DFT-PBEsol predicts that RbZnP [P63/mmc] (remark: without LO-TO splitting) has a maximum zone-center phonon frequency (no LO-TO splitting) of 319 1/cm.